* A15 Nb3Sn in Pm-3n: PBEsol+DMFT largest long-lived d-shell local moment in the paramagnetic state 0.161 μB, maximum instantaneous local moment of a d shell 1.746 μB, quasiparticle mass renormalisation 1.137
* CaCu2O3 in Pmmn: PBEsol+DMFT largest long-lived d-shell local moment in the paramagnetic state 0.819 μB, maximum instantaneous local moment of a d shell 0.929 μB
* Al3Ru2 in I4/mmm: PBEsol+DMFT largest long-lived d-shell local moment in the paramagnetic state 0.045 μB, maximum instantaneous local moment of a d shell 1.364 μB, quasiparticle mass renormalisation 1.079
* AlCoMn2 in F-43m: PBEsol+DMFT largest long-lived d-shell local moment in the paramagnetic state 3.161 μB, maximum instantaneous local moment of a d shell 3.417 μB
* W3NbTa2 in R-3m: PBEsol+DMFT largest long-lived d-shell local moment in the paramagnetic state 0.060 μB, maximum instantaneous local moment of a d shell 1.712 μB, quasiparticle mass renormalisation 1.013
* MoAs2 in P63/mmc: PBEsol+DMFT largest long-lived d-shell local moment in the paramagnetic state 0.063 μB, maximum instantaneous local moment of a d shell 1.751 μB, quasiparticle mass renormalisation 1.088
* FeCo4ZnGa2 in P4/mmm: PBEsol+DMFT largest long-lived d-shell local moment in the paramagnetic state 2.536 μB, maximum instantaneous local moment of a d shell 2.753 μB
* AgCo4 in R-3m: PBEsol+DMFT largest long-lived d-shell local moment in the paramagnetic state 0.971 μB, maximum instantaneous local moment of a d shell 1.667 μB, quasiparticle mass renormalisation 2.550
* RhV in Cmmm: PBEsol+DMFT largest long-lived d-shell local moment in the paramagnetic state 0.373 μB, maximum instantaneous local moment of a d shell 1.896 μB, quasiparticle mass renormalisation 1.406
* FeRu2Sc3 in P4/mmm: PBEsol+DMFT largest long-lived d-shell local moment in the paramagnetic state 1.236 μB, maximum instantaneous local moment of a d shell 2.003 μB, quasiparticle mass renormalisation 1.988
* PdTiSi in Pnma: PBEsol+DMFT largest long-lived d-shell local moment in the paramagnetic state 0.086 μB, maximum instantaneous local moment of a d shell 1.630 μB, quasiparticle mass renormalisation 1.158
* Pd3Cu3Co2 in Pmmn, (2,2) superlattice: PBEsol+DMFT largest long-lived d-shell local moment in the paramagnetic state 1.867 μB, maximum instantaneous local moment of a d shell 1.966 μB
* ReMnNd2Ge2 in P-4m2, (1,1) superlattice: PBEsol+DMFT largest long-lived d-shell local moment in the paramagnetic state 2.793 μB, maximum instantaneous local moment of a d shell 3.130 μB
* Ta2VFe in P4/mmm: PBEsol+DMFT largest long-lived d-shell local moment in the paramagnetic state 0.317 μB, maximum instantaneous local moment of a d shell 1.828 μB, quasiparticle mass renormalisation 1.355
* CrB4 in Pnnm: PBEsol+DMFT largest long-lived d-shell local moment in the paramagnetic state 0.069 μB, maximum instantaneous local moment of a d shell 1.771 μB, quasiparticle mass renormalisation 1.110
* Sn2Co4CuMn in P4/mmm, (2,2) superlattice: PBEsol+DMFT largest long-lived d-shell local moment in the paramagnetic state 3.301 μB, maximum instantaneous local moment of a d shell 3.501 μB